Simulation summary

We ran MVS on VReTe4 [Cm] (at 4 GPa) and found that its density of states within about 0.2 eV of the Fermi level is 0.372 states/eV per atom.

When rhombohedral Hg$_{3}$Al$_{2}$Se$_{6}$ [R3] is calculated with evGW@r²SCAN, the calculated smallest direct gap is 1.660 eV.